Calculations on Cd3ZnTe4 in P-43m with PBEsol yield a volume of 32.6 Å^3/atom.
Calculations on In2GaAl3N6 in Cm with PET-MAD-S 1.6 (machine-learned potential) (remark: without LO-TO splitting) yield a highest phonon wavenumber at q = 0 (without LO–TO splitting) of 751 cm⁻¹.
Calculations on ZnSnPAs in P3m1 with rSCAN (remark: doubtful: the gap is so narrow that the bands may be inverted) yield a conduction-band effective mass of 0.06 m_0.
Calculations on Cs5RbBr6 in P2/m with PET-MAD-S 1.6 (machine-learned potential) yield a ΔE_f of -2.12 eV/atom.
Calculations on Sr2NbTiO6 in P4/mmm with PBEsol (remark: doubtful: it includes the strain energy of another functional's geometry) yield a ΔE_f of -3.11 eV/atom.
In experiments on unstrained HfS2 (CdI2 type, P-3m1), the static permittivity is 20.5 (in the basal plane, 298 K, from oscillator fit to reflectance, infrared reflectance). With PBE+D3(BJ), we obtain for CdI2-type HfS2 (uniaxial [1-100] strain of -1%) a static dielectric constant κ of 30.3.
Calculations on GaNbS4 in P-6m2 with PET-OMat-S (machine-learned potential) (remark: doubtful: it includes the strain energy of another functional's geometry) yield a ΔE_f of -0.47 eV/atom.
With HSE06@PBE, we obtain for HgZn3S2Se2 in Cm (-0.75% uniaxial strain along [100]) a calculated E_g of 1.43 eV.